DFT results

Q: What does a mean-field microkinetic model on optB88-vdW//rev-vdW-DF2 (worse than guessing on published processes) give for thermal ALD Ir on Ir(111), pulse sequence IrH(CO)₄ → O₂ → NH₃ (doses: 10 Pa for 2 s then 100 Pa for 10 s then 100 Pa for 10 s, with 5 s purges) (remark: this model missed its lab check; the model has no sink for the precursor's carbon, so any that stays limits growth)?
A: The minimum ALD-window substrate temperature (50–400 °C scanned) is 50 °C.

Task: estimate the a mean-field microkinetic model on rev-vdW-DF2 (worse than guessing on published processes) result for thermal atomic layer deposition of Rh on Rh(211) using [RhCl(PF₃)₂]2 and H₂ (doses: 10 Pa for 2 s then 100 Pa for 10 s, with 5 s purges) (remark: this model missed its lab check; every site acts as a step edge in the model).
Answer: minimum ALD-window substrate temperature (50–400 °C scanned) 50 °C and atomic layer deposition window, upper temperature (scanned 50–400 °C) 325 °C